DFT results

zinc monoxide, Na_Zn–Ga_Zn, C1 geometry, q = 0 by RPBE at r2SCAN's lattice (remark: the defect has a further local mode, which wasn't calculated) => average distance between the defect Na atom and 4 neighboring O atoms 2.164 Å